{"compound": "baddeleyite-type hafnium oxide", "system": "nearest-neighbor Ca_Hf–V_O pair, charge +1, spin 1/2, on the O site with 3 Hf at a mean 2.08 Å, about C1 symmetry, nucleus: Hf with 7 O at 2.04 to 2.23 Å, 2.23 Å from the atom with the most spin", "method": "r2SCAN on HSE06 geometries", "remark": "this charge is never the stable one", "site spin magnetisation (Voronoi-cell integration) [electrons]": -0.013}